{"compound": "PdSi3P4", "space_group": "No. 121", "method": "Meep, on r²SCAN with the gap of HSE06", "WGP ER (λ = 365 nm) [dB]": 52.5, "TM transmittance of the wire-grid polarizer at 365 nm [%]": 59}
{"compound": "Hf3Ti2Si3B", "space_group": "No. 193", "system": "gap: HSE06, wavelength: 365, period: 100, width: 30, height: 150", "method": "Meep, on r²SCAN", "WGP ER (λ = 365 nm) [dB]": 31.8, "TM transmittance of the wire-grid polarizer at 365 nm [%]": 65}
{"compound": "Hf3Ge", "space_group": "No. 86", "method": "Meep, on r²SCAN", "WGP ER (λ = 365 nm) [dB]": 26.3, "TM transmittance of the wire-grid polarizer at 365 nm [%]": 65}
{"compound": "Mn2VO6", "space_group": "No. 136", "method": "Meep, on r²SCAN+U with the gap of HSE06", "WGP ER (λ = 365 nm) [dB]": 10.9, "TM transmittance of the wire-grid polarizer at 365 nm [%]": 80}
{"compound": "Hf2TaPt6", "space_group": "No. 63", "system": "gap: HSE06, wavelength: 365, period: 100, width: 27, height: 150", "method": "Meep, on r²SCAN", "WGP ER (λ = 365 nm) [dB]": 56.2, "TM transmittance of the wire-grid polarizer at 365 nm [%]": 65}
{"compound": "Ru2Os4Ir", "space_group": "No. 194", "system": "gap: HSE06, wavelength: 365, period: 100, width: 30, height: 75", "method": "Meep, on r²SCAN", "WGP ER (λ = 365 nm) [dB]": 21.3, "TM transmittance of the wire-grid polarizer at 365 nm [%]": 83}
{"compound": "Hf5Si3B", "space_group": "No. 193", "method": "Meep, on r²SCAN", "WGP ER (λ = 365 nm) [dB]": 33.6, "TM transmittance of the wire-grid polarizer at 365 nm [%]": 65}
{"compound": "Ge3Ir2Te3", "space_group": "No. 148", "method": "Meep, on r²SCAN with the gap of HSE06", "WGP ER (λ = 365 nm) [dB]": 51.9, "TM transmittance of the wire-grid polarizer at 365 nm [%]": 52}
{"compound": "Ga8As7N", "space_group": "No. 216", "method": "Meep, on r²SCAN", "WGP ER (λ = 365 nm) [dB]": 25.2, "TM transmittance of the wire-grid polarizer at 365 nm [%]": 65}
{"compound": "Ta2W3Si10", "space_group": "No. 66", "method": "Meep, on r²SCAN", "WGP ER (λ = 365 nm) [dB]": 53.2, "TM transmittance of the wire-grid polarizer at 365 nm [%]": 55}
{"compound": "Sn3Se2S", "space_group": "No. 62", "method": "Meep, on r²SCAN+rVV10 with the gap of HSE06", "WGP ER (λ = 365 nm) [dB]": 40.4, "TM transmittance of the wire-grid polarizer at 365 nm [%]": 62}
{"compound": "TaVP4", "space_group": "No. 8", "method": "Meep, on r²SCAN", "WGP ER (λ = 365 nm) [dB]": 58.6, "TM transmittance of the wire-grid polarizer at 365 nm [%]": 57}
{"compound": "LuHf3NiIr3Bi4", "space_group": "No. 160", "method": "Meep, on r²SCAN with the gap of HSE06", "WGP ER (λ = 365 nm) [dB]": 46.9, "TM transmittance of the wire-grid polarizer at 365 nm [%]": 59}
{"compound": "Np3O8", "space_group": "Pm", "method": "Meep, on r²SCAN with the gap of HSE06", "WGP ER (λ = 365 nm) [dB]": 4.4, "TM transmittance of the wire-grid polarizer at 365 nm [%]": 88}
{"compound": "ScHf4Ir3Pt2Sn2Bi2Te", "space_group": "Imm2", "method": "Meep, on r²SCAN with the gap of HSE06", "WGP ER (λ = 365 nm) [dB]": 65.4, "TM transmittance of the wire-grid polarizer at 365 nm [%]": 58}
{"compound": "W5Mo4Re3C12", "space_group": "No. 38", "method": "Meep, on r²SCAN", "remark": "a lower bound", "WGP ER (λ = 365 nm) [dB]": 67.6}
{"compound": "half-Heusler ZrNiGe", "system": "gap: HSE06, wavelength: 365, period: 100, width: 30, height: 150", "method": "an index that was given by hand", "remark": "with an index that was given by hand", "WGP ER (λ = 365 nm) [dB]": 61.1, "TM transmittance of the wire-grid polarizer at 365 nm [%]": 58, "thin-film refractive index (n) at λ = 365 nm": 4.00, "film extinction coefficient at 365 nm": 2.38}
{"compound": "TaVIr2Ge2", "space_group": "No. 122", "method": "Meep, on r²SCAN with the gap of HSE06", "WGP ER (λ = 365 nm) [dB]": 43.2, "TM transmittance of the wire-grid polarizer at 365 nm [%]": 62}
{"compound": "TaW2GeSi5", "space_group": "No. 107", "method": "Meep, on r²SCAN", "WGP ER (λ = 365 nm) [dB]": 67.3, "TM transmittance of the wire-grid polarizer at 365 nm [%]": 58}
{"compound": "NaLi7Mg4Cd4Bi8", "space_group": "No. 119", "method": "Meep, on r²SCAN+rVV10 with the gap of HSE06", "WGP ER (λ = 365 nm) [dB]": 59.3, "TM transmittance of the wire-grid polarizer at 365 nm [%]": 58}
{"compound": "TaPtGa", "space_group": "P63/mmc", "method": "Meep, on r²SCAN", "WGP ER (λ = 365 nm) [dB]": 28.2, "TM transmittance of the wire-grid polarizer at 365 nm [%]": 65}
{"compound": "VIrGe", "space_group": "No. 216", "method": "Meep, on r²SCAN with the gap of HSE06", "WGP ER (λ = 365 nm) [dB]": 27.7, "TM transmittance of the wire-grid polarizer at 365 nm [%]": 65}
{"compound": "CaBi6S4", "space_group": "P-3m1", "system": "gap: HSE06, wavelength: 365, period: 100, width: 30, height: 150", "method": "Meep, on r²SCAN", "WGP ER (λ = 365 nm) [dB]": 48.3, "TM transmittance of the wire-grid polarizer at 365 nm [%]": 60}
{"compound": "Sc3HfRh4SbTe3", "space_group": "No. 111", "method": "Meep, on r²SCAN with the gap of HSE06", "WGP ER (λ = 365 nm) [dB]": 41.9, "TM transmittance of the wire-grid polarizer at 365 nm [%]": 62}
{"compound": "MnAlSi", "space_group": "No. 129", "method": "Meep, on r²SCAN+rVV10 with the gap of HSE06", "WGP ER (λ = 365 nm) [dB]": 33.6, "TM transmittance of the wire-grid polarizer at 365 nm [%]": 46}
{"compound": "AgNbMo2Te6", "space_group": "No. 193", "method": "Meep, on r²SCAN+rVV10 with the gap of HSE06", "WGP ER (λ = 365 nm) [dB]": 32.6, "TM transmittance of the wire-grid polarizer at 365 nm [%]": 63}
{"compound": "La2Cu2O5", "space_group": "Pbam", "method": "Meep, on r²SCAN+U with the gap of HSE06", "WGP ER (λ = 365 nm) [dB]": 6.5, "TM transmittance of the wire-grid polarizer at 365 nm [%]": 86}
{"compound": "AgCuO2", "space_group": "No. 194", "method": "Meep, on r²SCAN+U with the gap of HSE06", "WGP ER (λ = 365 nm) [dB]": 26.9, "TM transmittance of the wire-grid polarizer at 365 nm [%]": 65}
{"compound": "CaGe4Se5", "space_group": "P1", "method": "Meep, on r²SCAN+rVV10 with the gap of HSE06", "WGP ER (λ = 365 nm) [dB]": 41.0, "TM transmittance of the wire-grid polarizer at 365 nm [%]": 63}
{"compound": "NaLi3Ag2BiSb", "space_group": "No. 115", "method": "Meep, on r²SCAN", "WGP ER (λ = 365 nm) [dB]": 42.1, "TM transmittance of the wire-grid polarizer at 365 nm [%]": 63}
{"compound": "Ga2BiSb2", "space_group": "No. 36", "method": "Meep, on r²SCAN with the gap of HSE06", "WGP ER (λ = 365 nm) [dB]": 43.8, "TM transmittance of the wire-grid polarizer at 365 nm [%]": 61}
{"compound": "W2ReC3", "space_group": "No. 190", "system": "gap: HSE06, wavelength: 365, period: 100, width: 30, height: 150", "method": "Meep, on PBEsol", "WGP ER (λ = 365 nm) [dB]": 54.8, "TM transmittance of the wire-grid polarizer at 365 nm [%]": 59}